First-principles data

compound, space group, system, theory, remark, result
fluorinated (101) surface of anatase TiO₂ carrying 5.2 terminal (singly bonded) and 5.2 bridging F per nm², -, "surface Ti atom (bonded to 4 O and F, and to I of the adsorbate; 1.7 Å below the adsorbate-free surface's top heavy atom) beside reacted SiH2I2 (split into FH2ISi (with F from the slab, with no bond to the surface) and I (on Ti)), at a coverage of 0.86/nm²", HSE06 ΔSCF on r2SCAN+rVV10 geometries, "its lab check passed, but had no case like this; other products may be lower; less sure, as electrons probably drifted into a level that the hole pulls down; less sure for a transition metal in a compound", core-level Ti 2p3/2 binding-energy shift (relative to the substrate's own line) -0.56 eV
rutile GeO2, P42/mnm, "N on O's site next to interstitial H, charge +1, Cs symmetry, local vibrational mode: the 2nd highest of 3, a bend or wag of H across its bond to O", HSE06 at r2SCAN's lattice, -, harmonic wavenumber 1271 cm-1
corundum (Al₂O₃), -, "Taᵢ center, charge -1, spin 1, about C1 symmetry, nucleus: O with 4 Al at 1.78 to 1.90 Å, part of the defect, 2.94 Å from the atom with the most spin", r2SCAN on HSE06 geometries, this charge is never the stable one; the ground state is unsure; in a test radical the isotropic part was over 25% off the all-electron value, isotropic ¹⁷O hyperfine coupling a -13.1 MHz; axial ¹⁷O hyperfine coupling b (A∥ = a + 2b) -3.16 MHz
Re, P63/mmc, "free-standing 1.9 nm thick (10-11) film, 18 atomic layers, both faces Re-terminated and cut 0.35 Å above the next layer, 300 K, current along [1-210]", r2SCAN meta-GGA, not checked against measurements, ballistic conductance per width 23.2 G₀/nm; ballistic conductance per cross-sectional area 0.948 ×10¹⁵ S/m²; ratio to the bulk's ballistic conductance per area 0.853; ratio to the bulk's conductivity (at the same constant relaxation time) 0.628
cubic ZnS, -, "Pb_Zn center, charge +2, atom: Zn with 4 S at 2.30 to 2.42 Å, 3.9 Å from the defect", r2SCAN meta-GGA, -, Bader charge of Zn (ground state) 0.94 e; change in the Bader charge of Zn (from the perfect crystal) 0.00 e
"Si(111), with one H on each top Si atom, then modified (added HF: 3.5 per nm²)", -, "recoil ejection of SiH2F from the surface, kick along the outward normal to the group SiH2F as a whole, which has 1 Si-Si bond to the surface and whose Si lies 0.64 Å below the highest atom, 1.15 nm² cell at 0 K, one trajectory after a recoil of 4.737 eV", r2SCAN molecular dynamics, -, kinetic energy of the SiH2F along the normal (at 13.3 fs) 3.96 eV; kinetic energy of the SiH2F along the normal (at 26.8 fs) 2.94 eV; kinetic energy of the SiH2F along the normal (at 41.8 fs) 2.04 eV; kinetic energy of the SiH2F along the normal (at 61.3 fs) 1.18 eV; kinetic energy of the SiH2F along the normal (at 91.3 fs) 0.45 eV; kinetic energy of the SiH2F along the normal (at 139.3 fs) 0.20 eV
O vacancy near the interface of HfO2/SiO2 on Si(001) (model 2), -, "4.6 Å into the amorphous HfO2 from interface 3, the second interface of SiO2 with HfO2, at a site bonded to 3 Hf, Fermi level at the VBM of Si, against O2 molecules", HISS, one site in one model; not checked against measurements, formation energy (charge 0) 7.13 eV
reaction NbCl₅(OH₂)(g) + e⁻ → NbCl₄(OH₂)(g) + Cl⁻(g), -, -, CCSD(T)//ωB97X-D3(BJ), not checked against measurements, thermochemical threshold energy at 0 K -0.64 eV
P-3m1 HfS₂ doped with 3.1×10^20 cm^-3 N on S sites (1.04% substitution), -, "layered bulk crystal, periodic neutral dopants, pristine r2SCAN+rVV10 cell, no SOC", TASK on r2SCAN+rVV10 geometries, not checked against measurements, shift on doping of the lowest level into which the conduction band edge splits -0.042 eV; spectral weight of the lowest level into which the conduction band edge splits 77 %; shift on doping of the second-lowest level into which the conduction band edge splits 0.350 eV; spectral weight of the second-lowest level into which the conduction band edge splits 13 %
wurtzite GaN, P63mc, "In on Ga's site next to Zn on Ga's site, charge 0, spin 1/2, about Cs symmetry, nucleus: In with 4 N at 2.10 to 2.12 Å, part of the defect, 5.0 Å from the atom with the most spin", DD-PBE0 on HSE06 geometries, the isotropic part lacks core polarization, isotropic ¹¹⁵In hyperfine coupling a -97.3 MHz; axial ¹¹⁵In hyperfine coupling b (A∥ = a + 2b) 9.14 MHz
substitutional Ga on an Si site near the amorphous SiO₂/amorphous InGaZnO₄ interface, -, "site in the amorphous SiO₂ film, 1.3 Å off interface 1, CN = 4 (O)", TASK, one site in one model; shallow levels aren't counted, stable charge across the gap of amorphous InGaZnO4 -1 e
AlH2Cp adsorbed on Al/Ru-terminated RuAl(110), -, -, rev-vdW-DF2, "an adsorbate's ring lies on the surface, and has nearly left its metal", Al-H bond length within the adsorbate 1.92 Å
cyclo[CH(SiI₂)CHCHCHCH]* → cyclo[CH(SiI)CHCHCHCH]* + I* on the Si-terminated HfSi(210) surface (b < c < a setting), -, -, optB88-vdW//rev-vdW-DF2, the same calculation in rev-vdW-DF2 missed its lab check, activation barrier from the adsorbed reactant 0.02 eV
bulkward diffusion of H at Ni(100) (ferromagnetic), -, "hydrogen coverage 1.8 nm⁻², from the most favorable site on the surface to the most favorable one at most 2.15 Å beneath it, neglecting quantum tunneling", rev-vdW-DF2 + harmonic transition-state theory, this method missed its lab check, log10 of the rate constant in s⁻¹ (200 °C) 1.1; log10 of the rate constant in s⁻¹ (300 °C) 3.1; log10 of the rate constant in s⁻¹ (400 °C) 4.6
4H-SiC, P6₃mc, "defect pair of a vanadium-for-Si substitution and a Cl-for-C substitution, 4H, charge state 0, spin 1, kk configuration on C and Si sites, near-Cs symmetry", HSE06 hybrid DFT, -, net spin on all the C atoms 0.05 electrons; net spin on all the Cl atoms 0.03 electrons; net spin on all the Si atoms 0.10 electrons; net spin on all the V atoms 1.82 electrons
glassy GeSe₂, -, "reaction Ge-Se + HCl → Ge-Cl + H-Se of one molecule with one Ge-Se bond, averaged over 3 representative bonds", r2SCAN on r2SCAN+rVV10 geometries, the same calculation in r2SCAN+rVV10 missed its lab check on reaction energies; a learned potential made the glass, "reaction energy (from the free gas and the empty glass, negative if favourable) 0.62 eV"
Cl diffusion along the coincidence interface of Cu(111) with two sheets of graphene, -, "12:13 coincidence cell, 16.1° rotation, graphene strained -1.5% and -1.5%", r2SCAN+rVV10, the same calculation in r2SCAN missed its lab check; an idealized interface, migration barrier of the pair of substitutional Cl and a vacancy on Cu sites (along [-101]) 0.79 eV; migration barrier of the pair of substitutional Cl and a vacancy on Cu sites (along [1-21]) 0.79 eV; migration barrier of the Cl interstitial or interstitialcy (along [-101]) 0.22 eV; migration barrier of the Cl interstitial or interstitialcy (along [1-21]) 0.22 eV
reaction HfCp2(NH)Cl2* → HfCp2Cl2* + NH* on Hf/N-terminated HfN(100), -, -, rev-vdW-DF2, this method puts whole depositions too far uphill, reaction energy (each species adsorbed separately) 1.37 eV
wurtzite AlN, P6₃mc, "Y_Al–Ti_Al center, ground-state structure at each charge state q", DD-r2SCAN, not checked against measurements, "lowest principal value of the elastic dipole (positive if it expands the crystal) (charge -1, Fermi level at the valence band top) 8.4 eV; middle principal value of the elastic dipole (positive if it expands the crystal) (charge -1, Fermi level at the valence band top) 36.9 eV; highest principal value of the elastic dipole (positive if it expands the crystal) (charge -1, Fermi level at the valence band top) 37.6 eV"
bare monoclinic ZrO2(001), -, "etch step NF3(g) → F (on 2 Zr) + NF2 (near the surface, with no covalent bond to it) (NF3 breaking its N-F bond), 1.07 nm² cell", r2SCAN+rVV10, "not checked against measurements; the surface is metastable, as it has a lower form", adsorption energy before reaction (negative if bound) -0.48 eV; reaction energy (from the separated reactants to the product) -1.15 eV
protolytic elimination of HCl from SiCl₄ + CH₃SH to form SiCl₃SCH₃ in the gas phase, -, -, r2SCAN-D4//ωB97X-D3(BJ), the same calculation in ωB97M-V missed its lab check on activation energies, "activation enthalpy at 298 K (from separated reactants, singlet path) 109.0 kJ/mol"
amorphous oxide of In and Zn in the atomic ratio 1:3, -, "In atom (bonded to 5 O; 3.46 Å from the defect) at interstitial H (charge -1; as H on metal; nearest metals Zn at 1.7 Å, Zn at 1.8 Å, Zn at 2.4 Å, Zn at 3.0 Å and Zn at 3.3 Å)", r2SCAN meta-GGA, "not checked against measurements; a learned potential made the glass; it may ionize in a larger cell; usually not the lowest form at this charge; without the cell's charged background, about 0.2 eV higher per unit of positive charge; with the core hole its sign may differ", initial-state In 1s binding-energy shift (relative to its element's mean in the defect-free film) 0.03 eV; initial-state In 1s binding-energy shift (relative to the same atom without the defect) 0.05 eV
a regular Ge-Ge bond near the interface of nitrided GeO2 on Ge(001), -, "1.1 Å into the Ge from interface 2, at a site bonded to 3 Ge + 1 N", HISS, one site in one model; a metastable level in HSE06; its rebonding leaves an atom further out short of a bond; the same calculation in HSE06 missed its lab check, transition level above valence band of Ge (+2/+1) 0.20 eV
"Zn-substituted AlP (F-43m, 3.12% Zn occupancy on the Al site, 7.6×10²⁰ cm⁻³)", -, "periodic dopants in charge state q = 0, undoped lattice parameters from r2SCAN, w/o SOC", r2SCAN meta-GGA, the same calculation in HSE06 missed its lab check, computed change in the band gap on doping (between the host-like band edges) -0.054 eV